Calculations on trigonal ordered Si0.5Ge0.25Sn0.25 [P3m1] (ε = +1.5% along [0001], all other strain components zero) with MACE-MPA-0 (machine-learned potential) yield a strain energy of 2.305 meV atom⁻¹ and a uniaxial stress (+ tensile, − compressive) of 1.958 GPa.